Computed values

formula & symmetry & case & theory & surface energy [J/m²] \\
\hline
SnSiO$_4$ (010) & P2$_1$/c & 6.8 Å thick film & rigid-ion Morse (force field) & 1.6 \\
orthorhombic NiGe & Pnma & (001) surface, 11.7 Å film & PET-OMat-S (machine-learned potential) & 1.2 \\